Computed values

When Br on P's site in Ga3AlP4 (space group P-43m) (an ordered alloy) is calculated with DFT-r2SCAN, the shortest Br–Al bond length, q = +2 is 2.59 Å, the off-centre displacement of the Br atom at charge +2 is 0.03 Å, the shortest Br–Al bond length, q = +1 is 2.53 Å, the off-centre displacement of the Br atom at charge +1 is 0.05 Å, the shortest Br–Al bond length, q = 0 is 2.46 Å and the off-centre displacement of the Br atom at charge 0 is 0.06 Å.